DFT results

r²SCAN predicts that Ca<sub>4</sub>Co<sub>2</sub>O<sub>7</sub> (Cmce, #64) has a magnetic moment of 0.00 μB per atom. optB88-vdW gives MnCo<sub>3</sub>PbSn<sub>3</sub> (R3, #146) a magnetic moment of 0.33 μB per atom.